{"formula": "rhombohedral BaBiO3", "sg": "R-3", "xc": "rev-vdW-DF2", "remark": "doubtful: it includes the strain energy of another functional's geometry", "formation enthalpy [eV per atom]": -2.0}
{"formula": "HgCd2STe2", "sg": "No. 5", "xc": "DFT (LDA)", "formation enthalpy [eV per atom]": -0.3}
{"formula": "ordered Ba2Si0.25Ge0.75O4", "sg": "No. 6", "xc": "DFT-r2SCAN", "formation enthalpy [eV per atom]": -2.9}
{"formula": "MgLu3O", "sg": "No. 47", "xc": "SevenNet-l3i5 (machine-learned potential)", "remark": "doubtful: it relaxed to a cell whose proportions differ from the given one's by over 8%", "formation enthalpy [eV per atom]": -1.2}
{"formula": "ZrNbO4F", "sg": "P2221", "xc": "DFT-PBEsol", "formation enthalpy [eV per atom]": -3.1}
{"formula": "CoIrGe2", "sg": "No. 26", "xc": "SevenNet-l3i5 (machine-learned potential)", "formation enthalpy [eV per atom]": -0.3}
{"formula": "TiMo2Si2C5", "sg": "No. 156", "xc": "RPA@r²SCAN", "formation enthalpy [eV per atom]": 0.1}
{"formula": "Mo2IrRh", "sg": "No. 25", "xc": "PET-OMat-S (machine-learned potential)", "formation enthalpy [eV per atom]": -0.3}
{"formula": "Ti4Se5", "sg": "I4/m", "xc": "DFT (LDA)", "formation enthalpy [eV per atom]": -1.2}
{"formula": "barium trisulfide", "sg": "No. 41", "xc": "DFT-PBEsol", "formation enthalpy [eV per atom]": -1.1}
{"formula": "ScPtPdZn", "sg": "No. 119", "xc": "DFT-PBEsol", "formation enthalpy [eV per atom]": -0.9}
{"formula": "ordered Sc0.2In0.6Ga0.2N", "sg": "No. 160", "xc": "DFT (LDA)", "remark": "doubtful: it includes the strain energy of another functional's geometry", "formation enthalpy [eV per atom]": -0.6}